According to r²SCAN, the hexagonal CoGd (21-30) surface [P63/mmc] has a workfunction of 3.2 eV.
According to r²SCAN, the (001) surface of TaRhCu [Pnma] has a workfunction of 4.7 eV.
According to r²SCAN, the (331) surface of Fe2VGa [Fm-3m] has a workfunction of 4.3 eV.
According to r²SCAN, the orthorhombic BiMoNb5Sb (120) surface [Pmm2] has a workfunction of 4.1 eV.
At the r²SCAN level, the cubic Fe4GaS8 (210) surface [F-43m] shows a workfunction of 5.6 eV.
According to PBEsol, the monoclinic B2Ni2W (20-3) surface [C2/m] (no spin) has a workfunction of 5.2 eV.
At the r²SCAN level, the orthorhombic Ba3In3Mg2 (021) surface [Cmcm] shows a workfunction of 2.6 eV.
At the r²SCAN level, the tetragonal Al4BeRh5 (105) surface [P4/mmm] shows a workfunction of 4.9 eV.
At the r²SCAN+rVV10 level, the (0001) surface of BaSr3Ag4Bi4 [P-3m1] shows a workfunction of 1.4 eV.
According to r²SCAN, the orthorhombic BCoRe (011) surface [Pnma] (no spin) has a workfunction of 5.2 eV.
At the r²SCAN level, the tetragonal Si4W3 (112) surface [I4/mmm] shows a workfunction of 4.2 eV.
At the r²SCAN level, the tetragonal Fe6Mn2Zr (112) surface [I41/amd] shows a workfunction of 4.1 eV.
According to r²SCAN, the trigonal As2CrNb (10-10) surface [P-3m1] has a workfunction of 4.9 eV.
According to r²SCAN, the orthorhombic H3Os2V2 (010) surface [Pbam] has a workfunction of 4.1 eV.
According to r²SCAN, the orthorhombic Pd2V (031) surface [Immm] has a workfunction of 4.6 eV.
According to r²SCAN, the A15 InNb3 (100) surface has a workfunction of 3.9 eV.